Computed values

| compound | case | functional | remark | ground-state Si partial charge from intrinsic atomic orbitals [e] |
|---|---|---|---|---|
| SiO2 on Si(001) (model 3) | Si atom (bonded to 2 O at 1.65 to 1.66 Å and 2 Si at 2.32 to 2.35 Å; 0.7 Å from the defect's centre; 0.9 Å into the Si from the interface) at a regular Si-Si bond with added H (charge -1; 0.5 Å into the Si from the interface) in a stack | DFT-HSE06 | one small model of the interface; the passivant doesn't stay bonded at the defect; the named bond stays whole, and another breaks | 1.02 |